Calculated properties

compound  system  method  remark  0 K thermochemical threshold energy [eV]
gas-phase dissociative ionization e⁻ + i-C3F7I → CF3CFI⁺ + CF3 + 2 e⁻  parent molecule: heptafluoro-2-iodopropane  PBE0-D3(BJ)//ωB97X-D3(BJ)  -  12.10
gas-phase ion-pair formation e⁻ + AlMe2(OiPr) → AlMe2⁺ + OiPr⁻ + e⁻  -  r2SCAN-D4//ωB97X-D3(BJ)  not checked against measurements  9.39
dissociative electron ionisation of an isolated Ru(CO)5 molecule into Ru(CO)4⁺, neutral CO and 2 outgoing electrons  -  r2SCAN-D4//ωB97X-D3(BJ)  not checked against measurements  9.21
appearance of H⁺ from gaseous GeH3(OH) under electron impact (co-products: GeH2(OH) + 2 e⁻)  -  B2GP-PLYP-D3(BJ)//ωB97X-D3(BJ)  not checked against measurements  17.04
gas-phase dissociative electron attachment e⁻ + MoCl2(NMe2) → MoCl(NMe2) + Cl⁻  -  r2SCAN-D4//ωB97X-D3(BJ)  not checked against measurements  0.78
the gas-phase ion-pair formation e⁻ + SiF2Cl → SiFCl⁺ + F⁻ + e⁻  -  PBE0-D3(BJ)//ωB97X-D3(BJ)  not checked against measurements  11.33
the gas-phase dissociative ionization e⁻ + IrO(OH)2 → Ir(OH)2⁺ + O + 2 e⁻  -  ωB97M-V//ωB97X-D3(BJ)  not checked against measurements; includes a large, rough spin-orbit shift  13.23
appearance of H⁺ from gaseous ZrHF3 under electron impact (co-products: ZrF3 + 2 e⁻)  -  B2GP-PLYP-D3(BJ)//ωB97X-D3(BJ)  not checked against measurements  16.64
gas-phase dissociative ionization e⁻ + SiEt(OMe)2 → SiEt(OMe) + OCH3⁺ (rearranged) + 2 e⁻  -  r2SCAN-D4//ωB97X-D3(BJ)  not checked against measurements  10.86
electron-impact ion-pair formation of Pd⁺ and O⁻ from gas-phase PdO  -  B2GP-PLYP-D3(BJ)//ωB97X-D3(BJ)  not checked against measurements; includes a large, rough spin-orbit shift  8.99
the gas-phase dissociative electron attachment e⁻ + HfCl4(thf) → HfCl3(thf) + Cl⁻  thf: tetrahydrofuran  B2GP-PLYP-D3(BJ)//ωB97X-D3(BJ)  not checked against measurements  1.73
the gas-phase ion-pair formation e⁻ + AlFCl → AlCl⁺ + F⁻ + e⁻  -  PBE0-D3(BJ)//ωB97X-D3(BJ)  not checked against measurements  10.51
gas-phase negative ion formation via e⁻ + GaH2Cl → GaHCl⁻ + H  -  CCSD(T)//ωB97X-D3(BJ)  not checked against measurements  1.37
the gas-phase dissociative electron attachment e⁻ + GeCl2(py) → GeCl2⁻ + pyridine  py: pyridine  PBE0-D3(BJ)//ωB97X-D3(BJ)  not checked against measurements  -0.47
appearance of F⁺ from gaseous C2F5CH2OH under electron impact (co-products: CF3CFCH2OH + 2 e⁻)  parent molecule: 2,2,3,3,3-pentafluoro-1-propanol  r2SCAN-D4//ωB97X-D3(BJ)  -  22.40
gas-phase electron-impact dissociative ionization GeCl(NH2)3 + e⁻ → NH2⁺ + GeCl(NH2)2 + 2e⁻  -  B2GP-PLYP-D3(BJ)//ωB97X-D3(BJ)  not checked against measurements  14.77
appearance of F⁺ from gaseous TaF3Cl2 under electron impact (co-products: TaF2Cl2 + 2 e⁻)  -  ωB97M-V//ωB97X-D3(BJ)  not checked against measurements  23.08
gas-phase dissociative ionization e⁻ + nBuOH → CH3CH2CH2CHOH⁺ + H + 2 e⁻  parent molecule: 1-butanol  r2SCAN-D4//ωB97X-D3(BJ)  -  10.30
gas-phase negative ion formation via e⁻ + HCOOH → HOCO⁻ + H  parent molecule: formic acid  CCSD(T)//ωB97X-D3(BJ)  not checked against measurements  2.74
the gas-phase dissociative electron attachment e⁻ + GeHEt → GeEt + H⁻  -  PBE0-D3(BJ)//ωB97X-D3(BJ)  not checked against measurements  2.21
gas-phase dissociative electron attachment e⁻ + Si(OMe)3(OEt) → Si(OMe)3 + OEt⁻  -  B2GP-PLYP-D3(BJ)//ωB97X-D3(BJ)  not checked against measurements  3.70
Cl⁻ formation from gaseous SnCl2(NH2) by electron-induced ion-pair dissociation, leaving SnCl(NH2)⁺  -  CCSD(T)//ωB97X-D3(BJ)  not checked against measurements  7.43
gas-phase dissociative ionization e⁻ + SnMe3(OAc) → SnMe3⁺ + OAc + 2 e⁻  -  ωB97M-V//ωB97X-D3(BJ)  not checked against measurements  10.52
the gas-phase ion-pair formation e⁻ + GaH3(NHMe2) → GaH2(NHMe2)⁺ + H⁻ + e⁻  -  CCSD(T)//ωB97X-D3(BJ)  not checked against measurements  8.22
gas-phase dissociative ionization e⁻ + EtCp → C7H8⁺ (SMILES CCC1=CC=C[C]1) + H + 2 e⁻  parent molecule: ethylcyclopentadienyl radical  PBE0-D3(BJ)//ωB97X-D3(BJ)  not checked against measurements; a ground state's spin is unsure  12.70
dissociative electron ionisation of an isolated GaCl(NH3) molecule into GaCl⁺, neutral NH3 and 2 outgoing electrons  -  CCSD(T)//ωB97X-D3(BJ)  not checked against measurements  10.30
the gas-phase dissociative electron attachment e⁻ + GaCl(OH)2 → GaCl(OH) + OH⁻  -  CCSD(T)//ωB97X-D3(BJ)  not checked against measurements  2.62
neutral F loss channel in DEA to gaseous C2F5Cl leaving CF2ClCF2⁻ as a loosely bound complex  parent molecule: chloropentafluoroethane  PBE0-D3(BJ)//ωB97X-D3(BJ)  not checked against measurements  2.84
gas-phase DI channel e⁻ + NbBr2 → 2e⁻ + NbBr⁺ + Br  -  PBE0-D3(BJ)//ωB97X-D3(BJ)  not checked against measurements  11.47
loss of Cl⁻ from AgCl(PH3) on gas-phase electron attachment to leave neutral Ag(PH3)  -  ωB97M-V//ωB97X-D3(BJ)  not checked against measurements  0.80
gas-phase dissociative ionization e⁻ + TaO(OMe) → TaO + OCH3⁺ (rearranged) + 2 e⁻  -  CCSD(T)//ωB97X-D3(BJ)  not checked against measurements  11.79
gas-phase reaction of W(NH2) with a free electron to produce W and the NH2⁻ anion  -  ωB97M-V//ωB97X-D3(BJ)  not checked against measurements; includes a large, rough spin-orbit shift; a ground state's spin is unsure  3.30